Simulation summary

TiNb2Mo3 (Cmm2) (+3.6% biaxial strain in the (100) plane, other dimensions held) was studied in DFT (PBEsol), where its lowest optical phonon at the zone centre (negative if imaginary) equals 60.88 cm⁻¹.
Within rev-vdW-DF2, B₄BiP₂Sb (P-4m2, tetragonal) is found to have a lowest optical phonon at the zone centre (negative if imaginary) of 89.75 cm⁻¹.
Within HSE03, TaWSi2 (Amm2) is found to have a lowest optical phonon at the zone centre (negative if imaginary) of 124.6 cm⁻¹.
Within DFT (PBEsol), BeCd4Se3Te2 (Imm2) is found to have a lowest optical phonon at the zone centre (negative if imaginary) of 27.67 cm⁻¹.
Within DFT (PBEsol), CaCuO2 (P4/mmm) (-0.75% uniaxial strain along [110]) is found to have a lowest optical phonon at the zone centre (negative if imaginary) of 113.4 cm⁻¹.
Within DFT (r2SCAN), CsIn₂RbSe₄ (P-6m2, hexagonal) (fixed RbCsSc₂Se₄ cell) is found to have a lowest optical phonon at the zone centre (negative if imaginary) of 34.37 cm⁻¹, a mean electronic relative permittivity of 6.024 and a long-wavelength refractive index (mean over directions) of 2.454.
Within DFT (PBEsol), AgGaTi₂ (Fm-3m, cubic) is found to have a lowest optical phonon at the zone centre (negative if imaginary) of 119.8 cm⁻¹.
Mg3Te2Cl2 (I213) was studied in PET-MAD-S 1.6 (machine-learned potential), where its lowest optical phonon at the zone centre (negative if imaginary) equals 42.57 cm⁻¹.
Within DFT (PBEsol), N₃Sc₂Ti (Immm, orthorhombic) (fixed Sc₂ZrN₃ cell) is found to have a lowest optical phonon at the zone centre (negative if imaginary) of 148.9 cm⁻¹.
Within DFT (PBEsol), Ag₃BaGe (I4mm, tetragonal) (fixed BaAg₃Pb cell) is found to have a lowest optical phonon at the zone centre (negative if imaginary) of 13.29 cm⁻¹.
AuInPd₄ (C2/m, monoclinic) was studied in PET-MAD-S 1.6 (machine-learned potential), where its lowest optical phonon at the zone centre (negative if imaginary) equals 91.94 cm⁻¹.
ReTi₂V₉ (Cmmm, orthorhombic) was studied in DFT (r2SCAN), where its lowest optical phonon at the zone centre (negative if imaginary) equals 135.0 cm⁻¹.
Within DFT (PBEsol), dinickel boride (I4/mcm, tetragonal) (+2% equibiaxial strain in (001)) is found to have a lowest optical phonon at the zone centre (negative if imaginary) of 145.2 cm⁻¹.
BeCd₂SeTe₂ (P3m1, trigonal) was studied in DFT (PBEsol), where its lowest optical phonon at the zone centre (negative if imaginary) equals 22.79 cm⁻¹.
InLaSSe (Pm, monoclinic) was studied in WC, where its lowest optical phonon at the zone centre (negative if imaginary) equals 47.18 cm⁻¹.
Within CHGNet 0.3.0 (machine-learned potential), copper germanium sulfide (Imm2, orthorhombic) (uniaxially strained by +1.2% along [001]) is found to have a lowest optical phonon at the zone centre (negative if imaginary) of 17.75 cm⁻¹.
Within hybrid DFT (HSE06), AgPt₂V (P4/mmm, tetragonal) is found to have a lowest optical phonon at the zone centre (negative if imaginary) of 80.66 cm⁻¹.
Within hybrid DFT (HSE06), Nb2Co3Cu (R-3m) (remark: doubtful: the cells may be in different spin or electronic states, so their differences needn't come from the stated change) is found to have a lowest optical phonon at the zone centre (negative if imaginary) of -67.36 cm⁻¹.
In2Ga2Sb3As (P3m1) (-1.5% biaxial strain in the (0001) plane) was studied in DFT (PBEsol), where its lowest optical phonon at the zone centre (negative if imaginary) equals 29.05 cm⁻¹.
Within DFT (r2SCAN), MgSc₂Sn (P4/mmm, tetragonal) is found to have a lowest optical phonon at the zone centre (negative if imaginary) of 140.5 cm⁻¹, a resistivity from phonons at 300 K (in the basal plane) of 24.97 μΩ cm, a resistivity from phonons at 300 K (along c) of 30.04 μΩ cm, an electron-phonon coupling constant λ of 0.224 and an electrons' mean free path at 300 K of 5.937 nm.
Cu3Au-type GeMn₃ (uniaxially strained by +1.2% along [001]) was studied in hybrid DFT (HSE06) (remark: doubtful), where its lowest optical phonon at the zone centre (negative if imaginary) equals 148.6 cm⁻¹.
Within PET-OMat-S (machine-learned potential), Cd₃S₂Se₂Zn (R3m, rhombohedral) is found to have a lowest optical phonon at the zone centre (negative if imaginary) of 29.87 cm⁻¹.
Within DFT (r2SCAN), NaLi2Zr3Rh3Sn3 (Imm2) (at 9 GPa) is found to have a lowest optical phonon at the zone centre (negative if imaginary) of 107.5 cm⁻¹.
Se₂TeY₂ (Immm, orthorhombic) was studied in DFT (r2SCAN), where its lowest optical phonon at the zone centre (negative if imaginary) equals 41.71 cm⁻¹, its mean lattice thermal conductivity at 300 K equals 5.062 W/(m K) and its mean lattice thermal conductivity at 300 K with a single isotope of each element equals 5.130 W/(m K).